Calculated properties

Q: What does PET-OMat-S (machine-learned potential) give for tetragonal Ta₄C₅ [I4/m]?
A: The ΔEf is -0.23 eV per atom.